We ran DFT (LDA) on monoclinic ordered Zr0.5Ti0.5Se2 (space group P2/m) (remark: doubtful: it includes the strain energy of another functional's geometry) and found that its enthalpy of formation is -1.23 eV atom⁻¹.